Simulation summary

Calculations on trigonal CaGe2S2 [P-3m1, No. 164] with DFT (r2SCAN) yield a total magnetic moment per atom of 0.00 μB/atom.
Calculations on cubic magnesium dioxide (MgO2) [Pa-3, No. 205] with r2SCAN+rVV10 yield a total magnetic moment per atom of 0.00 μB/atom.
With r2SCAN+rVV10, we obtain for triclinic Sn3P4O12F6 [P-1, No. 2] a total magnetic moment per atom of 0.00 μB/atom.
With DFT (r2SCAN), we obtain for Li3Al2Ta3O12 [R3] a total magnetic moment per atom of 0.00 μB/atom.
With DFT (r2SCAN), we obtain for W2B [I4/m] a total magnetic moment per atom of 0.00 μB/atom.
With HSE06+D3, we obtain for monoclinic NaScCl4 [P2/m, No. 10] a total magnetic moment per atom of 0.00 μB/atom.
Calculations on tetragonal Ca5Hg3 [I4/mcm, No. 140] with DFT (r2SCAN) yield a total magnetic moment per atom of 0.00 μB/atom.
Calculations on monoclinic indium sulphide (In2S3) [Pm, No. 6] with hybrid DFT (HSE06) yield a total magnetic moment per atom of 0.00 μB/atom.
With r2SCAN+rVV10, we obtain for monoclinic Ca2ThHfAs4 [P2/m, No. 10] a total magnetic moment per atom of 0.00 μB/atom.
Calculations on tetragonal LiPt3Hg2H [P4/mmm, No. 123] with DFT (r2SCAN) yield a total magnetic moment per atom of 0.00 μB/atom.
With rev-vdW-DF2, we obtain for monoclinic GaICl4 [C2, No. 5] a total magnetic moment per atom of 0.00 μB/atom.
With DFT (r2SCAN), we obtain for ThNi2B6 [Immm] a total magnetic moment per atom of 0.00 μB/atom.